First-principles data

DFT (PBEsol) predicts that an IrPtSi2Y(100) slab [P4/nmm] (10.2 Å thick film) has a surface energy of 1.90 J/m2. SevenNet-l3i5 (machine-learned potential) predicts that a B2CoCr2(101) slab [P4/mbm] (5.2 Å thick film) has a surface energy of 3.86 J/m2. DFT (PBEsol) predicts that an O3SnZn(010) slab [Pnc2] (15.6 Å thick film) has a surface energy of 1.19 J/m2. DFT (LDA) predicts that an AsPt3Y(100) slab [I4mm] (6.0 Å thick film) (remark: doubtful: it includes the strain energy of another functional's geometry) has a surface energy of 1.83 J/m2. hybrid DFT (HSE06) gives the (100) surface of YTiIr2Al [I-4m2] (8.0 Å film) (remark: doubtful: it includes the strain energy of another functional's geometry) a surface energy of 1.72 J/m2. DFT (PBEsol) gives a BiO2Tb2(101) slab [I4/mmm] (3.7 Å thick film) a surface energy of 0.89 J/m2. BEEF-vdW gives a Co2Ni4Pt(100) slab [Imm2] (3.8 Å thick film) (remark: doubtful: it includes the strain energy of another functional's geometry) a surface energy of 2.14 J/m2. r2SCAN+rVV10 predicts that a PbTe3(100) slab [P4/nmm] (11.2 Å thick film) (remark: doubtful: it includes the strain energy of another functional's geometry) has a surface energy of 0.40 J/m2. DFT (r2SCAN) predicts that the (10-11) surface of Ba4Zn2In [R-3m] (4.9 Å film) has a surface energy of 0.40 J/m2. DFT (LDA) gives an AgInSe2(11-20) slab [R-3m] (9.9 Å thick film) (remark: doubtful: it includes the strain energy of another functional's geometry) a surface energy of 0.68 J/m2. SevenNet-l3i5 (machine-learned potential) gives the (10-10) surface of HfRuGa [P-62m] (18.2 Å film) a surface energy of 1.46 J/m2. r2SCAN+rVV10 predicts that a Ni2Pd(10-11) slab [P-3m1] (8.8 Å thick film) (remark: doubtful: it includes the strain energy of another functional's geometry) has a surface energy of 2.25 J/m2.